trigonal tellurium in P3_221, #154 was studied in PET-MAD-S 1.6+D3(BJ) (machine-learned potential), where its cell volume per atom equals 36.4 Å^3/atom.